Within PBE, monoclinic Cd6TeS2Se3 [#5] is found to have an electron effective mass of 0.06 m0.